When polar orthorhombic (Pca21) HfO2 with Pr on 12.5% of the cation sites and compensating vacancies on 3.12% of the O sites (stress-free, one quasi-random Hf28Pr4O62 cell) is calculated with r²SCAN+rVV10 (remark: the polar phase is strongly distorted), the average transverse effective charge Z*T of Pr is 4.14 e, the average transverse effective charge Z*T of Hf is 5.17 e and the average transverse effective charge Z*T of O is -2.60 e.